According to DFT (LDA), ordered Rb0.5K0.5CdCl2Br [I4/mmm] (remark: doubtful: the cell and its end members may not have kept one structure) has a formation energy referenced to the P4/mmm phases of KCdCl2Br and RbCdCl2Br of 0.114 meV atom⁻¹. At the DFT-HSE06 level, KAg2SbSe4 [I-42m] (remark: without LO-TO splitting) shows a maximum zone-center phonon frequency (no LO-TO splitting) of 256 cm-1. According to DFT-r2SCAN, Ba3FeBi2O9 [P-3m1] has a density of states within about 0.4 eV of the Fermi energy of 0.083 states/eV per atom, a spin polarisation in the vicinity of the Fermi level of -22.38 % and a maximum local spin moment of 3.872 μB. At the DFT-r2SCAN level, CuAu-ordered CuInS2 [P-4m2] (+3% (110) biaxial strain, out-of-plane dimension fixed) (remark: doubtful: the gap is so narrow that the bands may be crossed or inverted) shows a theoretical band gap of 0.11 eV. In experiments on unstrained CuInS2 (chalcopyrite, I-42d), the band gap is 1.53 eV. At the GAM level, Ni2As [Fm-3m] shows a volume per atom of 13.6 Å³/atom. According to DFT-HSE06, Mg2VO3 [Immm] has a net spin moment of 0.00 μB/atom. At the DFT-HSE06 level, Au2NiGa [P4/mmm] shows a volume per atom of 15.0 Å³/atom. According to r2SCAN+D4, RbAg3Te2 [P-3m1] has a lowest q = 0 optical phonon frequency ν_opt (minus sign if imaginary) of 32.81 cm-1, a one-third of the trace of the high-frequency dielectric tensor of 5.352, a n_∞ (orientational average) of 2.313 and an extraordinary minus ordinary refractive index of -0.131.